Calculated properties

mBEEF gives the point defect Au(Cr) (4-fold site) in Cr23C6 (Fm-3m) (on 1 of 23 sublattice sites) a ΔE_sub of 0.39 eV.